CrZrCSi (R3m, No. 160) | PBEsol | V/N: 13.1 Å3/atom